We ran MACE-MPA-0 (machine-learned potential) on NaIn [#227] (biaxially strained by +2.4% in the (001) plane) and found that its strain energy is 1.700 meV atom⁻¹ and its average in-plane normal stress (+ tensile, − compressive) is 0.447 GPa.
When CaF2 [Fm-3m] (-0.5% biaxial strain in the (001) plane) is calculated with GGA-PBEsol, the strain energy is 0.630 meV atom⁻¹ and the average in-plane normal stress (+ tensile, − compressive) is -0.944 GPa.
We ran GGA-PBE on AlBP$_{2}$ [#156] ([1$\bar{1}$00] axis strained uniaxially by +1.5%) and found that its strain energy is 1.934 meV atom⁻¹ and its uniaxial stress σ (positive in tension) is 2.567 GPa.
We ran GGA-PBEsol on ordered Mg$_{0.5}$Zn$_{0.5}$O [#123] (biaxially strained by +1.6% in the (110) plane) and found that its strain energy is 4.014 meV atom⁻¹ and its average in-plane normal stress (+ tensile, − compressive) is 4.226 GPa.
We ran GGA-PBE on ordered Sc$_{0.5}$Al$_{0.5}$N [#166] (applied [0001]–[11$\bar{2}$0] shear of +3.38%) and found that its strain energy is 4.897 meV atom⁻¹ and its σ$_{shear}$ is 4.710 GPa.
When zinc-blende ZnS [F-43m] (+2.4% biaxial strain in the (001) plane, other dimensions held) is calculated with DFT-LDA, the strain energy is 12.10 meV atom⁻¹ and the average in-plane normal stress (+ tensile, − compressive) is 4.096 GPa.
We ran PET-MAD-S 1.6 (machine-learned potential) on zinc-blende ZnSe [F-43m] (-0.75% biaxial strain in the (001) plane) and found that its strain energy is 0.586 meV atom⁻¹ and its average in-plane normal stress (+ tensile, − compressive) is -0.590 GPa.
When stishovite (SiO2) [P42/mnm] (-2% uniaxial strain along [110]) is calculated with BKS (force field), the strain energy is 6.354 meV atom⁻¹ and the uniaxial stress σ (positive in tension) is -13.65 GPa.
We ran GGA-PBE on wurtzite BP [P63mc] (+2% biaxial strain in the (0001) plane, other dimensions held) and found that its strain energy is 12.65 meV atom⁻¹ and its average in-plane normal stress (+ tensile, − compressive) is 8.400 GPa.
We ran PET-OMAD-S (machine-learned potential) on SiSn [P63mc] (+2.25% biaxial strain in the (0001) plane) and found that its strain energy is 9.931 meV atom⁻¹ and its average in-plane normal stress (+ tensile, − compressive) is 2.574 GPa.
We ran GFN1-xTB (tight binding) on rock salt PbTe (biaxially strained by +0.5% in the (001) plane) and found that its strain energy is 1.464 meV atom⁻¹ and its average in-plane normal stress (+ tensile, − compressive) is 1.491 GPa.
When NaInO$_{2}$ [#166] ([0001] axis strained uniaxially by -0.75%) is calculated with SevenNet-0 (machine-learned potential), the strain energy is 0.292 meV atom⁻¹ and the uniaxial stress σ (positive in tension) is -0.973 GPa.
We ran spline MEAM (force field) on W (biaxially strained by -3% in the (001) plane) and found that its strain energy is 55.47 meV atom⁻¹ and its average in-plane normal stress (+ tensile, − compressive) is -18.67 GPa.
When Y$_{2}$C [#166] ((0001) biaxial strain, ε$_{∥}$ = +4.5%, ε$_{⊥}$ = 0) is calculated with PET-OMat-S (machine-learned potential), the strain energy is 46.56 meV atom⁻¹ and the average in-plane normal stress (+ tensile, − compressive) is 6.818 GPa.
When AlBNP [#156] ([1$\bar{1}$00] axis strained uniaxially by -0.5%) is calculated with PET-MAD-S 1.6+D3(BJ) (machine-learned potential), the strain energy is 0.320 meV atom⁻¹ and the uniaxial stress σ (positive in tension) is -1.770 GPa.
When wurtzite CdS (biaxially strained by +0.5% in the (0001) plane) is calculated with GGA-PBEsol, the strain energy is 0.239 meV atom⁻¹ and the average in-plane normal stress (+ tensile, − compressive) is 0.476 GPa.